First-principles data

ScHf2Rh4Zn [R-3m], (10-10) surface, 6.4 Å film / HSE12s / calculated band-gap energy 0.00 eV
(010)-oriented Sc2ZrCoCu2Al3 surface [Amm2], 11.3 Å thick film / DFT-HSE06 / electron work function 3.29 eV
Mg2YPd5 [I4/mmm], Cd_Mg defect, on 1 of 8 sublattice sites / PET-OMAD-S (machine-learned potential) / ΔE_sub 0.54 eV
(001)-oriented Ti3TaMo8 surface [Immm], 9.5 Å thick film / DFT-r2SCAN / γ_surf 3.77 J/m²
Sr5Bi3 [P6_3/mcm], Ge_Bi defect, on 1 of 12 sublattice sites / PET-MAD-S 1.6 (machine-learned potential) / ΔE_sub 0.92 eV
PdAgF4 [P21/c], neutral Pd-on-Ag antisite, 24-atom cell / r2SCAN+SOC / mean density of states in a window of roughly ±0.4 eV centred on E_F 0.381 states/eV per atom
Ga3AlNP3 [R3m], neutral P vacancy (site 3 of 3), 32-atom cell, from the pure elements / DFT-r2SCAN / energy of formation 2.99 eV
Y2Co4Si3P [P4mm], neutral Y vacancy (next to 8 Co, 4 P and 4 Si), 40-atom cell, from the pure elements / DFT-r2SCAN (remark: doubtful) / energy of formation 4.64 eV
(110)-oriented AuSnSb2 surface [I-42d], 9.0 Å thick film / PET-MAD-S 1.6 (machine-learned potential) / γ_surf 0.43 J/m²
ZrNi2Ga, (110)-oriented film, film thickness ~8 Å / DFT-HSE06 / calculated band-gap energy 0.00 eV
Pt5SnP [P4/mmm], Ni substituting for Pt (11-fold site), 1 in 20 / DFT-PBEsol / ΔE_sub -0.02 eV
MgZr3Ir2NiGa2 [Amm2] / TM / mean density of states in a window of roughly ±0.4 eV centred on E_F 0.571 states/eV per atom
Ba2GeO4 [P21/m] / DFT-HSE06 / calculated band-gap energy 5.57 eV
Cu6MnWSe8 [P-4m2], Se_Cu⁰ defect (site 2 of 3), 32 atoms per supercell, pure elements as reference / DFT-r2SCAN / energy of formation 1.75 eV
V5Se4 [I4/m], Li_V defect (12-fold site), on 1 of 15 sublattice sites / MACE-MPA-0 (machine-learned potential) / ΔE_sub 0.82 eV
Pt3Ag [C2/m], Ag_Pt⁰ defect (next to 3 Ag and 9 Pt), Ag-rich environment, 36 atoms per supercell / r2SCAN+D3(BJ) (remark: doubtful: it includes the strain energy of another functional's geometry) / energy of formation 0.17 eV